initially unpassivated InP(110) with iodine adsorbed to an areal density of 8.2 atoms/nm², 1.47 nm² cell by r2SCAN+rVV10 (remark: a rebuilt layer, which a real surface needn't reach; from a provisional projection) -> ICOHP_avg,before of retained P–In back bonds for surface P that ends up bonded to 1 added I -4.80 eV, average P-In back-bond ICOHP after surface modification (unbroken bonds, surface P with 1 added I) -4.30 eV
α-quartz GeO2, Li on the Ge site by HSE -> d_min(Li–O), q = 0 1.86 angstrom, off-center distance of the Li dopant, charge state 0 1.29 angstrom, d_min(Li–O), q = -1 1.81 angstrom, off-center distance of the Li dopant, charge state -1 1.05 angstrom, d_min(Li–O), q = -2 1.80 angstrom, off-center distance of the Li dopant, charge state -2 0.44 angstrom
initially bare Mo(100), then modified (added S: 7.6 per nm²), recoil ejection of S from the surface, kick along the outward normal to the S atom, which has 5 S-Mo bonds to the surface and is outermost, 0.79 nm² cell at 0 K by PBEsol on r2SCAN geometries (remark: the same calculation in r2SCAN missed its lab check on differences between elements' cohesive energies) -> ΔE for removal of neutral S to infinity (all atoms frozen) 6.19 eV
amorphous InGaZnO4 of low density (5.53 g/cm³), Zn atom (bonded to 4 O; to 5 O without the defect; 3.52 Å from the defect) at two interstitial H from a split H2 (charge 0; as one H on metal and a hydroxyl; the metals nearest to either H are Zn at 1.7 Å, Zn at 1.7 Å, Zn at 2.3 Å, Ga at 2.4 Å and Ga at 2.6 Å) by r²SCAN (remark: such values missed their lab check; a learned potential made the glass) -> ⁶⁷Zn NMR quadrupolar coupling parameter C_Q -22.4 MHz, quadrupolar asymmetry parameter ηQ 0.68
SiO2 (amorphous, F coverage 4.1 nm⁻²), etch step (*O)3SiF + CH3F(g) → (*O)2SiF2 + *OCH3 (CH3F breaking the Si-O back bond), at the Si that starts bonded to F at 1.56, O at 1.61, O at 1.62 and O at 1.64 Å, whose 1.61 Å bond breaks, 1.45 nm² cell by r2SCAN+rVV10 (remark: not checked against measurements; one patch of a glass that a learned potential made; one site of one small amorphous model; the surface is metastable, as it has a lower form) -> reactant adsorption energy (negative if bound) -0.35 eV, energy change on forming the product from the separated reactants at the most favourable site identified -1.35 eV
Ti2AlC (space group P6_3/mmc), interstitial Cl, most stable site, Cl next to 2 Ti and 3 Al by r²SCAN -> lowest of the three local vibrational mode energies of Cl (host atoms fixed) 28 meV, second-lowest of the three local vibrational mode energies of Cl (host atoms fixed) 28 meV, highest vibrational mode energy ħω of Cl (host atoms fixed) 47 meV
wurtzite GaN (space group P63mc), B on Ga's site next to F on N's site, charge +1, spin 1/2, about C1 symmetry, nucleus: F with 2 Ga at 1.95 to 1.97 Å, part of the defect, 2.59 Å from the atom with the most spin by HSE (remark: this charge is never the stable one; in a test radical the isotropic part was over 25% off the all-electron value) -> Fermi contact hyperfine constant for ¹⁹F 1321 MHz, axial component b of the fluorine-19 hyperfine interaction (A∥ = a_iso + 2b) 97.2 MHz
an extra Mg atom in amorphous W36Si14N50, relaxed from the largest voids, mean over sites by r²SCAN (remark: not checked against measurements; a learned potential made the glass) -> solution energy with respect to elemental bulk Mg -1.66 eV
bare AlN(10-10), reaction AlCl3(g) → AlCl2* + Cl* (dissociative adsorption; AlCl2 goes to the N atom and Cl to the Al atom) at two top atoms that face each other across a trough (bare Al and bare N), 1.23 nm² cell by r2SCAN+rVV10 (remark: its k-points omit Γ, so the gap may be too wide) -> highest occupied level of the slab relative to the vacuum level before the reaction -5.84 eV, position of the initial slab's lowest empty electronic state relative to E_vac -2.42 eV
Al/Ta co-substituted Pca2₁ Hf0.5Zr0.5O2 (Al on 6.25% of cation sites, Ta on 6.25% of cation sites), (001) film at 0% biaxial strain, one quasi-random Hf14Zr14Al2Ta2O64 cell, uniform polarization reversal with the polar and spacer layers swapping roles by LDA (remark: not checked against measurements) -> ΔEsw (switching barrier) 52.7 meV per formula unit, E_reversed − E_initial (dopants fixed in place) 9.4 meV per formula unit, ferroelectric polarization Ps along c, half of the total reversal 2P_s 52.1 μC/cm2
reaction Al(iPr-amd)Cl2* → Al(iPr-amd)Cl* + Cl* on Al/Cu-terminated θ-CuAl2(101), iPr-amd: N,N'-diisopropylacetamidinate by harmonic transition-state theory on optB88-vdW//rev-vdW-DF2 (remark: the same calculation in rev-vdW-DF2 missed its lab check on barriers) -> log10 of the forward rate coefficient in s⁻¹ at 200 °C 11.9, log10 of the forward rate coefficient in s⁻¹ at 300 °C 12.1, log10 of the forward rate coefficient in s⁻¹ at 400 °C 12.2, log10 of the site-normalized backward rate constant in s⁻¹ at unit coverages, 300 °C 9.3, log10 of the probability of reaction per surface impingement from the gas at 300 °C 0.0
reaction Ir(EtCp)(chd)* → Ir(EtCp)* + chd* on Ir(111) precovered with 7.4 O per nm², 1.61 nm² cell, chd: 1,3-cyclohexadiene by harmonic transition-state theory on RPBE//rev-vdW-DF2 (remark: any barrier to entering the layer is left out; DFT didn't follow the whole path; may be too fast, as any rise to the separated fragments isn't counted) -> log10 of the reactive sticking coefficient at 300 °C, neglecting site blocking by the layer -24.9
gas-phase ligand-exchange reaction TaH3(CH3O)2 + AlH3 → TaH4(CH3O) + AlH2(CH3O) by r2SCAN-D4//ωB97X-D3(BJ) (remark: not checked against measurements) -> enthalpy change from reactants to products at 298 K 70.3 kJ mol⁻¹
polar orthorhombic HfO2 (space group Pca2_1), C–Si defect pair (C(O)–Si(Hf)), charge -1, spin 1/2, on the O site with 4 Hf at a mean 2.18 Å, about C1 symmetry, nucleus: C with 1 Si at 1.86 Å and 3 Hf at 2.32 to 2.42 Å, part of the defect and with the most spin by PBEsol on HSE06 geometries (remark: this charge is never the stable one; the electron may be partly the host's own) -> isotropic ¹³C hyperfine coupling constant 52.1 MHz, dipolar ¹³C hyperfine coupling constant T (A∥ = a_iso + 2T) 55.8 MHz, local spin population from Voronoi analysis 0.653 electrons
O vacancy near the interface of orthorhombic Hf0.5Zr0.5O2(100) on amorphous SiO2, 0.6 Å into the amorphous SiO2 from interface 1 by r²SCAN (remark: one site in one model; shallow levels aren't counted; includes a wider rearrangement of the stack) -> equilibrium defect charge state for EF at the orthorhombic Hf0.5Zr0.5O2 VBM 2 e, stable charge q for EF at the CBM of orthorhombic Hf0.5Zr0.5O2 0.00 e
zinc-blende GaP (space group F-43m), Mg on Ga's site next to O on P's site, charge 0, C3v symmetry, atom: the defect's O, with 1 Mg and 3 Ga as neighbours by r²SCAN (remark: the cell may be too small) -> largest principal self-force constant with all other atoms frozen 8.02 eV/Å², on-site force constant along the intermediate principal axis (all other atoms fixed) 4.85 eV/Å², self-force constant along the softest principal axis with the rest of the lattice frozen 4.83 eV/Å²
hydroxylated α-Al2O3(0001) (15.3 bridging OH nm⁻²), reaction O-AlMeCl* + N2O → O-AlCl(OMe)* + N2 (oxidant's insertion; following O-H* + AlMe2Cl → O-AlMeCl* + CH4; the grafted Al is bonded to one O and two OH of the surface), 1.37 nm² cell by r2SCAN+rVV10 (remark: charges from the smooth valence density) -> transition-state Bader charge of the reacting aluminum atom 2.47 e, transition-state Bader charge of the reacting carbon atom -0.38 e, transition-state Bader charge of the reacting nitrogen atom 0.05 e, transition-state Bader charge of the reacting oxygen atom -0.61 e
rutile TiO2, H–H defect pair (H(i)–H(i)), charge 0, spin 1, about C1 symmetry, nucleus: O with 3 Ti at 1.87 to 2.03 Å, 7.12 Å from the atom with the most spin by PBEsol on HSE06 geometries -> ¹⁷O isotropic hyperfine coupling constant 1.86 MHz, A_dip(¹⁷O) (A∥ = A_iso + 2A_dip) -0.90 MHz, local spin population from Voronoi analysis 0.011 electrons
MoP adsorbed on the Mo/N-terminated (001) surface of β-Mo2N by r2SCAN+rVV10//rev-vdW-DF2 (remark: the same calculation in rev-vdW-DF2 missed its lab check) -> formation energy referenced to solid Mo and gas-phase PH3 and H2 -0.55 eV
amorphous ternary oxide containing gallium and zinc in a mole ratio of 1 to 2, Zn atom (neighbours O at 1.91, 1.98 and 2.08 Å; H at 1.63 Å; nearest metal Zn at 2.73 Å; 1.63 Å from the defect) at interstitial H (charge -1; as H on metal; nearest metals Zn at 1.6 Å, Zn at 1.7 Å, Zn at 2.0 Å, Zn at 2.7 Å and Zn at 3.4 Å) by r2SCAN ΔSCF (remark: not checked against measurements; a learned potential made the glass; usually not the lowest form at this charge; without the cell's charged background, about 0.2 eV higher per unit of positive charge) -> Zn 2p XPS binding energy shift vs. the mean over Zn atoms in the defect-free film -0.01 eV
a-CaMgSi2O6, reaction Mg-O + NH3 → Mg-NH2 + H-O of one molecule with one Mg-O bond, at one 1.97 Å bond picked for a low product, with the attacked Mg bonded to 4 O, and the leaving O to 1 Si and 2 Mg at angles of 112° and 125° to the bond by PBE0-D3(BJ) on r2SCAN+rVV10 geometries (remark: the same calculation in r2SCAN+rVV10 missed its lab check on reaction energies; a learned potential made the glass; other bonds change too; the search is unsure in glasses with a metal; the attacked bond doesn't fully break) -> overall reaction energy from the free gas molecule and guest-free glass to the product (negative if downhill) 0.17 eV
dissociation of adsorbed SiH3N(CH3)2 into adsorbed SiH2N(CH3)2 and H on Ni/Si-terminated NiSi(111) with 6.9 preadsorbed Cl atoms per nm², 1.16 nm² cell by harmonic transition-state theory on optB88-vdW//rev-vdW-DF2 (remark: the same calculation in rev-vdW-DF2 missed its lab check on clean surfaces' barriers; the surface itself rearranges; the layer rearranges into a higher form than its reference, and a lower one may exist; may be too fast, as any rise to the separated fragments isn't counted) -> log10 of the forward rate coefficient in s⁻¹ at 200 °C -1.2, log10 of the forward rate coefficient in s⁻¹ at 300 °C 1.0, log10 of the forward rate coefficient in s⁻¹ at 400 °C 2.5, log10 of the reactive sticking coefficient at 300 °C, neglecting site blocking by the layer -10.1
GaAs (space group F-43m), cleavage fracture on (111) planes, cut between atomic planes 2.46 Å apart, with Ga outermost on one side and As on the other by HSE06 on r2SCAN geometries (remark: not checked against measurements; may depend on the slab's thickness; may be of another magnetic state) -> ideal work of separation to form two surfaces relaxed with (1×1) periodicity 2.78 J/m2
zinc-blende SiC, H–H defect pair (H(i)–H(i)), 3C polytype, charge 0, Cs symmetry, local vibrational mode: the 2nd highest of 5, mainly a stretch of Si-H by PBEsol at r2SCAN's lattice -> vibrational frequency in the harmonic approximation 2127 cm^-1
aqueous reaction H10F2N4Si4 (SMILES F[Si]1(F)N[SiH2]N[SiH2]N[SiH2]N1) + H2O → SiF2(OH)(NHSiH2NHSiH2NHSiH2NH2), undissociated molecules at 1 mol/L in pure water, no explicit solvent by ωB97M-V/C-PCM//B3LYP-D4 (remark: checked against only a few measurements) -> ΔG_rxn at 25 °C -20.2 kJ mol⁻¹
reaction SiH2SiH2* → 2 SiH2* on Ni-terminated δ-Ni2Si(100) (axes b < a < c) precovered with 2.9 PF3 per nm², 1.05 nm² cell by rev-vdW-DF2 (remark: not checked against measurements; the layer rearranges into a higher form than its reference, and a lower one may exist) -> reaction energy with each species adsorbed separately 0.18 eV
interphase-boundary diffusion of Ru along the coincidence-matched Cu(111)/Ti(0001) interface, matched at 4:3 surface cells, rotated by 30°, Ti strained by -0.6% and -0.6% by r²SCAN (remark: this method missed its lab check; an idealized interface) -> ΔE_sub of Ru relative to the most stable Ru state there 0.00 eV
clean m-ZrO2(-111), Cl atom (bonded to 2 Zr of the surface) of reacted SOCl2 (split into ClOS (on O and Zr) and Cl (on Zr)), coverage 0.75 per nm² by HSE06 ΔSCF on r2SCAN+rVV10 geometries (remark: its lab check passed, but had no case like this; other products may be lower) -> Cl 2p3/2 BE (vs. E_vac of the adsorbate-free surface, one-point calibration to experiment) 203.35 eV
interstitial Ga atom in the vicinity of the a-Al2O3/a-InGa3Zn2O8 interface, 5.2 Å into the amorphous Al2O3 from interface 2, bonded to 4 O at charge +3, bonded to 1 O at charge +1 by TASK (remark: one site in one model; one charge is only metastable; the same calculation in HSE06 missed its lab check) -> (+3/+2) charge transition level above the a-InGa3Zn2O8 VBM 2.73 eV
ordered PbZr0.5Ti0.5O3 (space group R3m), Au on the Zr site, with the pure elements as reservoirs by rev-vdW-DF2 with HSE06 band edges (remark: not checked against measurements) -> defect formation enthalpy with the Fermi energy at midgap 9.32 eV, most stable charge state with the Fermi level at midgap -3 e
BN (space group F-43m), interstitial N, net spin 1 μB at charge 0 and 0 μB at charge -1 by r²SCAN (remark: the carrier changes its orbital on the way; such barriers missed their lab check, and real ones can be far lower) -> classical barrier for electron capture at charge state 0 (configuration-coordinate diagram) 0.85 eV, Marcus activation energy for electron capture by the defect in charge state 0 0.88 eV, Marcus hole-capture barrier, q = -1 1.69 eV
amorphous ternary oxide containing indium and zinc in a mole ratio of 5 to 1, O atom (bonded to 3 In and 1 Zn; 3.75 Å from the defect) at an O vacancy holding one H (charge +1; as H on metal; the missing O was bonded to 3 In and 1 Zn; nearest metals In at 2.1 Å, In at 2.2 Å, In at 2.6 Å, Zn at 3.3 Å and In at 3.4 Å) by r²SCAN (remark: such values missed their lab check; a learned potential made the glass) -> ¹⁷O quadrupole coupling constant (C_Q) 2.53 MHz, quadrupolar asymmetry parameter ηQ 0.56